Simulation summary

Q: What does r2SCAN meta-GGA give for tetragonal In5 La1 Ni1 in P4/mmm, #123?
A: The formation energy from the elements is -0.42 eV per atom.

Q: What does r2SCAN meta-GGA give for tetragonal Al1 Ga2 Pd6 in P4₂/mnm, #136?
A: The formation energy from the elements is -0.66 eV per atom.

Task: estimate the r2SCAN meta-GGA result for tetragonal Pd2 Pt9 Ti1 in P4/mmm, #123.
Answer: formation energy from the elements -0.36 eV per atom

Q: What does r2SCAN meta-GGA give for monoclinic Ba2 Ca2 Ga3 in C2/m, #12?
A: The formation energy from the elements is -0.36 eV per atom.